Calculated properties

An In atom (with a share of the trapped electrons; neighbours O at 2.11, 2.17, 2.40 and 2.42 Å; nearest metal Zn at 2.57 Å; 2.39 Å from the defect) at an O vacancy holding one H (charge -1; as H on metal; the missing O was bonded to 2 In and 2 Zn; nearest metals Zn at 1.7 Å, Zn at 1.9 Å, In at 2.4 Å, Zn at 2.5 Å and Ga at 3.2 Å) in amorphous In-Ga-Zn-O (In:Ga:Zn = 3:1:1) was studied in r²SCAN (remark: such values missed their lab check, which had only other elements; a learned potential made the glass; it may ionize in a larger cell; metals trap two of the electrons, and in HSE06 such forms are almost never as stable as charge +1; includes a lasting rearrangement of the glass; the sign means little, as η is near 1), where its quadrupole coupling C_Q of ¹¹⁵In equals 350 MHz and its field-gradient asymmetry η equals 0.94.
An In atom (bonded to 5 O; 3.69 Å from the defect) at an O vacancy with one H 3.7 Å away (charge -1; as H on metal; the missing O was bonded to 1 In and 2 Zn; the metals nearest to the vacant site are Zn at 1.7 Å, In at 1.8 Å, Zn at 1.8 Å, Zn at 3.0 Å and In at 3.4 Å) in amorphous indium zinc oxide with an atomic In:Zn ratio of 2:1 was studied in r²SCAN (remark: such values missed their lab check, which had only other elements; a learned potential made the glass; it may ionize in a larger cell; metals trap two of the electrons, and in HSE06 such forms are almost never as stable as charge +1), where its quadrupole coupling C_Q of ¹¹⁵In equals -169 MHz and its field-gradient asymmetry η equals 0.83.